Computed values

Task: estimate the PET-OMAD-S (machine-learned potential) result for HfMoN2 (space group P-3m1).
Answer: lowest zone-centre optic mode frequency (negative when imaginary) 133.7 cm^-1

Q: What does DFT (PBEsol) give for RbAu3Se2 (space group P-3m1)?
A: The lowest zone-centre optic mode frequency (negative when imaginary) is 36.10 cm^-1, the relative permittivity ε_r (electronic contribution, averaged over directions) is 7.463 and the static refractive index n(0) averaged over directions is 2.732.

Q: What does DFT (PBEsol) give for anatase-type ZrO2 (space group I41/amd) (-2.25% uniaxial strain along [001])?
A: The lowest zone-centre optic mode frequency (negative when imaginary) is 134.6 cm^-1, the relative permittivity ε_r (electronic contribution, averaged over directions) is 4.490, the static refractive index n(0) averaged over directions is 2.119 and the linear birefringence (e-ray index minus o-ray index) is -0.050.
Experimentally, unstrained ZrO2 (baddeleyite, P21/c) has a size of the birefringence of 0.07 (single crystal, at 589 nm). Experimentally, unstrained ZrO2 (phase not stated) has an electronic permittivity of 4.8 (refractive index squared) and a refractive index of 2.19.

Q: What does SevenNet-l3i5 (machine-learned potential) give for Ga7Sb2As5 (space group R3m)?
A: The lowest zone-centre optic mode frequency (negative when imaginary) is 27.53 cm^-1.

Task: estimate the GFN1-xTB (tight binding) result for Ga2PAs (space group Pmn21) (+1% biaxial strain in the (001) plane).
Answer: lowest zone-centre optic mode frequency (negative when imaginary) 63.38 cm^-1

Q: What does PET-OMat-S (machine-learned potential) give for Fe2CoPd (space group P4/mmm)?
A: The lowest zone-centre optic mode frequency (negative when imaginary) is 111.1 cm^-1.

Task: estimate the PET-MAD-S 1.6 (machine-learned potential) result for GeNb3C3Sn (space group Pm).
Answer: lowest zone-centre optic mode frequency (negative when imaginary) 48.92 cm^-1

Q: What does DFT (r2SCAN) give for ZrSn3S8 (space group R-3m) (+1.5% biaxial strain in the (0001) plane, other dimensions held)?
A: The lowest zone-centre optic mode frequency (negative when imaginary) is 24.07 cm^-1.

Q: What does DFT (PBE) give for rhombohedral elemental bismuth (at 4.5 GPa)?
A: The lowest zone-centre optic mode frequency (negative when imaginary) is 61.93 cm^-1.

Task: estimate the rVV10 result for ordered Al0.5Ga0.5 (space group P4/mmm) (at 8 GPa).
Answer: lowest zone-centre optic mode frequency (negative when imaginary) 156.4 cm^-1

Q: What does DFT (r2SCAN) give for ordered Ca0.5Sr0.5O2 (space group I422) (+1.5% uniaxial strain along [001])?
A: The lowest zone-centre optic mode frequency (negative when imaginary) is 170.9 cm^-1.

Task: estimate the PET-OMat-S (machine-learned potential) result for InGaNSb (space group P3m1).
Answer: lowest zone-centre optic mode frequency (negative when imaginary) 17.16 cm^-1